Calculated properties

Crystal & Space group & Theory & Remark & Hole mass (harmonic mean over directions) [m_e] \\
\hline
monoclinic SrTiNb$_2$O$_8$ & C2/m & DFT (LDA) & doubtful & 1.884 \\
Na2TiCl6 & P-3m1 & r2SCAN+SOC & - & 1.710 \\
trigonal MgZnSe$_2$ & P3m1 & PBEsol+D3+SOC & - & 0.327 \\
GaNbO4 & Pnc2 & DFT (r2SCAN) & - & 2.153 \\